First-principles data

| Compound | Symmetry | Theory | Atomic volume [Å^3/atom] |
|---|---|---|---|
| ScInO3 | Cm | MACE-MPA-0 (machine-learned potential) | 13 |